First-principles data

crystal & symmetry & case & method & lattice constant a [Å] & lattice constant b [Å] & lattice constant c [Å] & density [g/cm³] & mean distance to the nearest neighbour [Å] & shortest distance from Fe to its first shell of neighbours [Å] \\
\hline
iron nickel boride FeNiB$_2$ & Amm2 & -1% biaxial strain in the (001) plane & PBEsol & 2.961 & 2.826 & 7.329 & 7.373 & 1.955 & 2.104 \\